Computed values

crystal; space group; system; functional; remark; result
aluminium nitride (AlN); -; Be–Si complex (Be_Al–Si_Al), charge 0, atom: N with 1 Si at 1.74 Å, 2 Al at 1.91 to 1.92 Å and 1 Be at 2.01 Å, 1.7 Å from the defect; r²SCAN; -; "Bader charge of N (ground state) -2.36 e; change in the Bader charge of N (from the perfect crystal) 0.04 e"
α-cristobalite SiO2(101) with a single-silanol density of 4.9 nm⁻²; -; "band of the Si-O stretch of OH bonded to Ru and Si (one mode per cell) at the reacting site before the step O-Ru(EtCp)* + N2H4 → O-Ru(NHNH2)* + EtCpH (earlier: Ru(EtCp)(dmpd) binds at O-H and loses dmpd as Hdmpd; dmpd = 2,4-dimethylpentadienyl), 1.6 nm² cell"; rev-vdW-DF2; -; mean length of the stretching bonds 1.673 Å
2H-tungsten(IV) selenide; -; Mo–P complex (Mo_W–P_Se), 2H polytype, at the measured lattice, charge -1, atom: P with 2 W at 2.43 Å and 1 Mo at 2.44 Å, part of the defect; PBEsol ΔSCF on r2SCAN geometries; such values missed their lab check, which had only other elements; core-level P 2p binding-energy shift (relative to P on Se's site at charge -1) 0.01 eV
AlAs:Si (F-43m, N_Si = 6.8×10²⁰ cm⁻³, 3.12% of As sites); -; periodic array of neutral dopants, at the undoped r2SCAN lattice, no spin-orbit coupling; r²SCAN; not checked against measurements; Fermi level below the valence band edge (undoped host with as many holes in jellium) 0.143 eV
α-gallium sesquioxide; R-3c; substitutional W impurity at the Ga site, charge +3, no free-carrier scattering, 1e20 defects/cm³, averaged over directions; HSE06 (partly with r2SCAN force constants) + T-matrix and Boltzmann transport; "the same calculation in r2SCAN missed its lab check on dopants that give free carriers; the defect's scattering is probably a little low"; lattice thermal conductivity at 300 K (with only the defect's force-constant change) 12.4 W/(m K)
amorphous Ga-Zn oxide (Ga:Zn = 5:1); -; "Ga atom (with a share of the trapped electrons; neighbours O at 1.86, 1.88 and 1.90 Å; nearest metal Ga at 2.40 Å; 2.78 Å from the defect) at interstitial H (charge -1; as a hydroxyl; nearest metals Ga at 2.5 Å, Ga at 2.8 Å, Ga at 2.8 Å, Ga at 2.8 Å and Zn at 3.2 Å)"; LAK ΔSCF on r2SCAN geometries; "not checked against measurements; a learned potential made the glass; metals trap two of the electrons; without the cell's charged background, about 0.2 eV higher per unit of positive charge"; core-level Ga 2p binding-energy shift (relative to its element's mean in the defect-free film) -0.73 eV
cubic zinc monosulfide; -; substitutional Cr impurity at the Zn site; r2SCAN with HSE06 band edges; "less sure for a partly filled d or f shell; a charge may not be stable; the host's gap may be too narrow; this method missed its lab check"; "transition level above valence band (+2/+1) 0.26 eV; transition level below conduction band (+2/+1) 3.11 eV"
sublimation 1/2 Mg2(NiPr2)2(tBu)2(s) → MgC10H23N(g); -; molecular crystal, space group P21/c, 4 formula units per primitive cell; rev-vdW-DF2; "this method missed its lab check on differences between like compounds; this functional's sublimation energies depend on the pseudopotentials"; "static sublimation energy (no vibrations) 172.3 kJ/mol; sublimation enthalpy at 298 K (estimated as the static energy minus 2RT) 167.4 kJ/mol"
gaseous MgCl(NHtBu); -; name: (tert-butylamido)chloromagnesium; binary-encounter-Bethe (BEB) theory on G0W0 levels//ωB97X-D3(BJ); not checked against measurements; "total electron-impact ionization cross section at 10 eV 0.299 Å²; total electron-impact ionization cross section at 12 eV 0.911 Å²; total electron-impact ionization cross section at 15 eV 3.32 Å²; total electron-impact ionization cross section at 20 eV 8.08 Å²; total electron-impact ionization cross section at 30 eV 14.6 Å²; total electron-impact ionization cross section at 50 eV 19.6 Å²"
HF2⁻-induced Si–Si cleavage of SiH(SiH3)2-SiH3 in water (cluster model for Si); -; 6 further explicit waters, etchant at 1 mol/L, associative path; r2SCAN-D4/SMD//B3LYP-D4; "this method missed its lab check; the change with temperature is unreliable; rough, as its top isn't a saddle"; log10 of the Eyring rate per bond in s⁻¹ (80 °C, 1 mol/L of etchant) -8.6
diffusion of the interstitial B in bulk RuAl; -; -; PBEsol; the same calculation in r2SCAN missed its lab check; migration barrier 1.37 eV
supported Mn_2 cluster on θ-TaN(0001) terminated by a complete NH layer at the next N positions; -; lowest heaped or upright form; PBEsol; an idealized termination; "shortest Mn-Mn distance within the cluster 2.13 Å; shortest distance to a surface N atom 1.95 Å; net Bader charge on the cluster 0.69 e; net Hirshfeld spin moment on the cluster 1.2 μB; adhesion energy against the free cluster frozen in this shape (positive if bound) 4.31 eV"